First-principles data

reaction MoBr* + H* → Mo* + HBr* on Mo/N-terminated β-Mo2N(001); r²SCAN+rVV10//rev-vdW-DF2 (remark: the same calculation in rev-vdW-DF2 missed its lab check; the program warned about an electronic state; probably too high; no saddle, and the path may rise further); energy of the proposed path's top above the separately adsorbed reactants: 2.65 eV
the reaction H2O* + O* → 2 OH* on Al-terminated RuAl(100); r²SCAN+rVV10//rev-vdW-DF2 (remark: the same calculation in rev-vdW-DF2 missed its lab check; no saddle, as the path falls straight to the products; the top lies below the separated reactants or products); energy of the proposed path's top above the separately adsorbed reactants: -0.03 eV